the aqueous conversion of [Mo(C4H4O6)(H2O)3]⁺ (octahedral, quartet, ligand bound by 1 alcohol OH and 2 carboxyl O, protonated at alcohol O and coordinated alcohol O) to [Mo(C4H5O6)(OH)(H2O)4]⁺ (octahedral, quartet, ligand bound by 1 carboxyl O, protonated at alcohol O ×2 and carboxyl O), balanced by liquid water; ligand, in any protonation state: L-tartrate
functional: LC-ωPBE-D3(BJ)/SMD//B3LYP-D4 with no outer waters
remark: not checked against measurements
standard free energy change ΔG° at 25 °C: 37.8 kJ mol⁻¹